Calculated properties

Q: What does PET-MAD-S 1.6 (machine-learned potential) give for ordered PbSe₀.₅S₀.₅ (space group P4/mmm) (3 + 3 superlattice)?
A: The G_Hill is 24.49 GPa, the E_Hill is 63.44 GPa, the Poisson's ratio νH in the Hill approximation is 0.295, the longitudinal wave speed cL in a polycrystal is 3.300 km/s, the transverse elastic wave velocity in the polycrystal is 1.778 km/s and the Debye temperature from elastic constants is 194.2 K.

Task: estimate the DFT (PBEsol) result for PtAuAg₂ (space group R3̄m) (4 + 4 superlattice).
Answer: D(E) averaged from about 0.4 eV below to about 0.4 eV above EF 0.360 states/eV per atom